Calculated properties

Within a mean-field microkinetic model on rev-vdW-DF2 (worse than guessing on published processes), thermal ALD, Ni(iPr-dad)2 → O2 → CH3OH, Ni on Ni(111) (doses: 10 Pa for 2 s then 100 Pa for 10 s then 100 Pa for 10 s, with 5 s purges, iPr-dad: 1,4-diisopropyl-1,4-diazabutadiene) (remark: this model missed its lab check; may miss an oxide, with no Hubbard U; the model has no sink for the precursor's carbon, so any that stays limits growth; saturation is unsure, as dense layers rebuild the surface; self-limited growth) is found to have a net areal density of Ni atoms added per cycle at 300 °C of 1.1 atoms/nm² and a net areal density of Ni atoms added per cycle at 400 °C of 0.93 atoms/nm².